Simulation summary

bare TiN(100) vs. amorphous SiO2 (4.1 OH nm⁻²), initial uptake of RuO4 after the inhibitor isopropanol (100 Pa; a full layer wherever it stays), precursor at 10 Pa by transition-state theory on rev-vdW-DF2//r²SCAN+rVV10 (no better than guessing on published processes) (remark: this method missed its lab check on sticking probabilities; first steps on ideal surfaces, not a film's selectivity; one patch of a glass that a learned potential made; the limits are for a further step that takes 1 s or no time; the slab has a lower form; this approach missed its lab check on selectivity; uptake on SiO2 is rough; uptake on TiN(100) is rough) => lower limit of log10 of the uptake rate on TiN(100) over that on SiO2 at 150 °C 12.2, lower limit of log10 of the uptake rate on TiN(100) over that on SiO2 at 250 °C 10.7, lower limit of log10 of the uptake rate on TiN(100) over that on SiO2 at 350 °C 9.6, upper end of the estimated range of log10 of the TiN(100)-to-SiO2 uptake rate ratio at 150 °C 24.7, upper end of the estimated range of log10 of the TiN(100)-to-SiO2 uptake rate ratio at 250 °C 23.1, upper end of the estimated range of log10 of the TiN(100)-to-SiO2 uptake rate ratio at 350 °C 21.9